When Ba2MoSnAs4 (space group Pnma, no. 62) is calculated with r²SCAN, the magnetization M is 0.00 μB/atom.